Calculations on AlCuS4Zr (space group Imma) with r²SCAN yield an rms atomic displacement of copper per Cartesian direction at 0 K of 0.051 angstrom, an rms atomic displacement of aluminum per Cartesian direction at 0 K of 0.056 angstrom, an rms atomic displacement of zirconium per Cartesian direction at 0 K of 0.043 angstrom and an rms atomic displacement of sulfur per Cartesian direction at 0 K of 0.050 angstrom.

With r2SCAN+U+rVV10, we obtain for Tutton salt Tl2Mn(SO4)2·6H2O an rms atomic displacement of thallium per Cartesian direction at 0 K of 0.048 angstrom, an rms atomic displacement of manganese per Cartesian direction at 0 K of 0.053 angstrom, an rms atomic displacement of hydrogen per Cartesian direction at 0 K of 0.139 angstrom, an rms atomic displacement of sulfur per Cartesian direction at 0 K of 0.051 angstrom and an rms atomic displacement of oxygen per Cartesian direction at 0 K of 0.076 angstrom.

Calculations on ScCo3C (space group Pm-3m) with r²SCAN yield an rms atomic displacement of scandium per Cartesian direction at 0 K of 0.043 angstrom, an rms atomic displacement of cobalt per Cartesian direction at 0 K of 0.041 angstrom and an rms atomic displacement of carbon per Cartesian direction at 0 K of 0.053 angstrom.

With r2SCAN+rVV10, we obtain for ClH2HgN (space group Pmma) an rms atomic displacement of mercury per Cartesian direction at 0 K of 0.042 angstrom, an rms atomic displacement of nitrogen per Cartesian direction at 0 K of 0.064 angstrom, an rms atomic displacement of hydrogen per Cartesian direction at 0 K of 0.135 angstrom and an rms atomic displacement of chlorine per Cartesian direction at 0 K of 0.067 angstrom.